Computed values

Q: What does DFT (r2SCAN) give for Bi2PdCo2 (space group #139)?
A: The enthalpy of formation is 0.27 eV/atom.

Task: estimate the DFT (r2SCAN) result for In13Ag35La8 (space group #6) (nonmagnetic calculation).
Answer: enthalpy of formation -0.27 eV/atom

Task: estimate the r2SCAN+U+rVV10 result for Co6O7 (space group #12).
Answer: enthalpy of formation -1.12 eV/atom

Q: What does DFT (r2SCAN) give for Zr2P3NO13 (space group Cc)?
A: The enthalpy of formation is -2.56 eV/atom.

Q: What does DFT (r2SCAN) give for BiRaO3 (space group #148)?
A: The enthalpy of formation is -1.94 eV/atom.

Q: What does DFT (r2SCAN) give for AuPdV (space group #5)?
A: The enthalpy of formation is -0.20 eV/atom.

Q: What does DFT (r2SCAN) give for scandium trifluoride (space group #62)?
A: The enthalpy of formation is -4.22 eV/atom.
Experimentally, ScF3 (Pm-3m) has a formation enthalpy of -380 kcal/mol, or -4.12 eV/atom (298 K).

Q: What does r2SCAN+rVV10 give for ZrMgTe3 (space group #10)?
A: The enthalpy of formation is -0.95 eV/atom.

Q: What does HSE06+D3 give for As2O3 (space group P-421c)?
A: The enthalpy of formation is -1.13 eV/atom.
When As2O3 (phase not stated) is measured, the formation enthalpy is -1.361 eV/atom.

Q: What does DFT (r2SCAN) give for Mn3CoPd2 (space group P4/mmm)?
A: The enthalpy of formation is -0.36 eV/atom.

Task: estimate the DFT (r2SCAN) result for Ga2ZnO2 (space group #61).
Answer: enthalpy of formation -1.23 eV/atom

Task: estimate the r2SCAN0 result for V2BaF12 (space group #203).
Answer: enthalpy of formation -3.25 eV/atom